First-principles data

When an O atom (in a molecule with no bond to the surface; bonded to H and C; accepting an H bond from N, donating an H bond to N) of intact adsorbed EtCOOH on (0001) surface of β-Si$_{3}$N$_{4}$ with NH$_{2}$ and NH coverages of 6.0 and 6.0 nm⁻² (adsorbate coverage of 0.67 per nm²) is calculated with r2SCAN ΔSCF on r2SCAN+rVV10 geometries (remark: not checked against measurements), the core-level O 1s binding-energy shift (relative to O bonded to H and C in gaseous EtCOOH) is -3.31 eV, the initial-state part of the O 1s shift (relative to O bonded to H and C in gaseous EtCOOH) is -1.66 eV and the final-state (screening) part of the O 1s shift (relative to O bonded to H and C in gaseous EtCOOH) is -1.65 eV.
When a C atom (bonded to 2 H, C and Al, and to Hf of the surface) of intact adsorbed AlEt3 on clean (001)-oriented monoclinic HfO$_{2}$ surface (adsorbate coverage of 0.95 per nm²) is calculated with PBEsol ΔSCF on r2SCAN+rVV10 geometries (remark: its lab check passed, but had no case like this; the surface is metastable, as it has a lower form; at best metastable, as a reacted form is lower), the C 1s core ionization energy (relative to the vacuum level of the surface with no adsorbate, calibrated using one experimental peak) is 289.43 eV.
We ran PBE0-D3(BJ)/SMD//B3LYP-D4 with 12 explicit outer waters on the aqueous equilibrium [Ir(H2O)6]³⁺ + C2H4NO2⁻ ⇌ [Ir(C2H4NO2)(H2O)4]²⁺ + 2 H2O (ligand, in any protonation state: glycinate) (remark: the same calculation in ωB97M-V/SMD missed its lab check; the method's mean absolute error on like measurements is 3.3 log units) and found that its log stability constant (log₁₀ K) at 25 °C is 20.0.
We ran PBEsol ΔSCF on r2SCAN+rVV10 geometries on a C atom (in a molecule with no bond to the surface; bonded to 3 H and N; one of 8 alike) of intact adsorbed Zr(NMe2)4 on α-cristobalite SiO$_{2}$(101) slab terminated by 2.4 Me3SiO and 2.4 OH groups per nm² of surface (adsorbate coverage of 0.61 per nm²) (remark: its lab check passed, but had no case like this; one of several forms of this termination) and found that its C 1s core ionization energy (relative to the vacuum level of the surface with no adsorbate, calibrated using one experimental peak) is 290.05 eV.
We ran G0W0@ωB97X-D3(BJ)//ωB97X-D3(BJ) on gaseous Ru(CO)2(PMe3) (name: dicarbonyl(trimethylphosphine)ruthenium) (remark: not checked against measurements) and found that its E$_{B}$ of occupied level 1 (numbered from the HOMO, degenerate levels grouped) is 6.2 eV, its E$_{B}$ of occupied level 2 (numbered from the HOMO, degenerate levels grouped) is 7.4 eV, its E$_{B}$ of occupied level 3 (numbered from the HOMO, degenerate levels grouped) is 7.7 eV, its E$_{B}$ of occupied level 4 (numbered from the HOMO, degenerate levels grouped) is 8.7 eV, its E$_{B}$ of occupied level 5 (numbered from the HOMO, degenerate levels grouped) is 10.1 eV and its E$_{B}$ of occupied level 6 (numbered from the HOMO, degenerate levels grouped) is 12.5 eV.
When the band of the rock of CH3 bonded to Ru and Si (mixed with the rock of CH3 bonded to Si; the 3rd highest in wavenumber of 3 such; 3 modes per cell) at the reacting site after the step SiHMe3 → SiMe3* + H* on clean Ru(0001) (A$_{cell}$ = 1.0 nm²) is calculated with rev-vdW-DF2 (remark: such values missed their lab check in r2SCAN+rVV10; the product may have lower forms), the intensity-weighted ⟨ν̃_harm⟩ is 696 cm⁻¹.
When the oxygen vacancy near the interface of a HfO$_{2}$/SiO$_{2}$ bilayer on (001)-oriented Si$_{0.75}$Ge$_{0.25}$ strained to the lattice parameter of Si (2.5 Å into amorphous SiO$_{2}$ from interface 1, the upper Si$_{0.75}$Ge$_{0.25}$(001) face against SiO$_{2}$, site bonded to 2 Si) is calculated with TASK (remark: one site in one model; the same calculation in HSE06 missed its lab check), the effective U for charge state +1 is -2.46 eV.
We ran GGA-PBEsol on the band of the Si-H stretch of SiH bonded to Ge and two Si (one mode per cell) at the reacting site after the step SiH2* → SiH* + H* (bridging neighbouring atoms of two dimers in one row (Ge and Ge)) on (2×1)-reconstructed Si(001) with all other surface sites left bare (A$_{cell}$ = 2.4 nm²) (remark: the product may have lower forms) and found that its wave number (harmonic) is 2092 cm⁻¹.
When an O atom (bonded to 1 In and 2 Ga; 3.36 Å from the defect) at interstitial H (charge -1; as a hydroxyl; nearest metals Ga at 2.5 Å, Ga at 2.6 Å, Ga at 2.8 Å, Ga at 3.0 Å and Ga at 3.2 Å) in amorphous In-Ga-O with In:Ga = 1:5 is calculated with HSE06 on r2SCAN geometries (remark: such values missed their lab check; a learned potential made the glass; metals trap two of the electrons, and in HSE06 such forms are almost never as stable as charge +1; includes a lasting rearrangement of the glass), the NQCC C_Q for ¹⁷O is 6.06 MHz.
When GaSb (F-43m) with Te on 6.25% of the Sb sites (1.1×10²¹ cm⁻³) (periodic array of neutral dopants, at the undoped r2SCAN+rVV10 lattice, no spin-orbit coupling) is calculated with LAK on r2SCAN geometries (remark: the same calculation in HSE06 missed its lab check), the optical bandgap increase with E$_{F}$ raised rigidly in the undoped host bands to give the same electron count is 0.619 eV, the m*$_{e}$,opt of the undoped host in the RBA at matched carrier density is 0.212 mₑ and the unscreened Drude plasma frequency of the pure host with equivalent rigid-band electron doping is 2.68 eV.
When an In dangling-bond defect (2 As + 2 O backbonds) at the Al$_{2}$O$_{3}$/InAs(001) interface with In termination (1.0 Å into the InAs from interface 1, the upper cation-terminated (001) face of InAs against Al2O3, total charge 0, reaction: In-H → bare In + H in a nearby bond) is calculated with RPBE + transition-state theory with a kT/h prefactor (remark: one path at one site in one model; the bonds that change differ from those named; HSE06 and r2SCAN have different tops; a lower spin state wasn't relaxed; not checked against measurements), the common logarithm of the forward rate coefficient in s⁻¹, with zero-point correction, at 125 °C is -1.9, the common logarithm of the forward rate coefficient in s⁻¹, with zero-point correction, at 400 °C is 4.4, the log10 k$_{r}$ (s⁻¹, ZPE-corrected, T = 125 °C) is -2.7 and the log10 k$_{r}$ (s⁻¹, ZPE-corrected, T = 400 °C) is 3.9.
When cyclo[CH(SiCl$_{3}$)CHCHCHCH] in the adsorbed state on the (210) facet of HfSi terminated by silicon (Miller indices for b < c < a) is calculated with rev-vdW-DF2, the ΔZPE_ads is -0.02 eV, the net Bader charge of the adsorbate is -0.28 e, the Δφ on adsorption at 1.07 nm² per adsorbate is -0.41 eV and the wavenumber of the stiffest harmonic adsorbate mode is 3137 cm⁻¹.
We ran rev-vdW-DF2 on an ordered monolayer of the phosphonic acid C12H24F3O3P (R-PO(OH)2 → RPO3H* + H*, R = 12,12,12-trifluorododecyl, H* on a surface anion) on bare anatase TiO2(101) (3.88 molecules per nm², 3 per cell) (remark: protons moved, so the layer isn't quite the equation's product) and found that its number of gauche torsions along the tails, N$_{g}$ is 0 per cell, its average number of bonds formed with the substrate is 1.33 per molecule and its average O(molecule)–Ti(surface) bond distance is 2.09 Å.
When N-covered Ge(100) at 12.5 N atoms/nm², starting from the clean p(2×2) buckled-dimer surface (A = 1.28 nm² per surface cell) is calculated with r2SCAN+rVV10 (remark: a rebuilt layer, which a real surface needn't reach), the average Bader charge before modification on lifted surface Ge bonded to 2 added N is 0.03 e and the mean Bader charge after the modification, lifted surface Ge bonded to 2 N of the added atoms is 0.98 e.
When an O atom (neighbours Ga at 1.97 Å (which has 4 O), Zn at 1.97 Å (4 O), Ga at 1.98 Å (4 O), Zn at 2.13 Å (4 O); 2.61 Å from the defect) at an O vacancy holding two H (charge 0; as two H on metals; the missing O was bonded to 2 Ga and 1 Zn; nearest metals Ga at 1.8 Å, Zn at 2.0 Å, Zn at 3.0 Å, Zn at 3.1 Å and Ga at 3.2 Å) in amorphous Ga-Zn-O with Ga:Zn = 1:1 is calculated with LAK ΔSCF on r2SCAN geometries (remark: not checked against measurements; a learned potential made the glass; includes a lasting rearrangement of the glass), the E$_{B}$(O 1s) − ⟨E$_{B}$(O 1s, defect-free film)⟩ is 0.43 eV.
We ran GGA-PBEsol on the band of the bend of NH bonded to C and two Co (mixed with the bend of CH bonded to two C; C-C stretch of CH bonded to two C; the 2nd highest in wavenumber of 3 such; one mode per cell) at the reacting site after the step aniline → NHPh* + H* (aniline dissociates at a bond to H) on clean Co(0001) (A$_{cell}$ = 0.8 nm²) (remark: such values missed their lab check in r2SCAN+rVV10; the product may have lower forms) and found that its wave number (harmonic) is 746 cm⁻¹.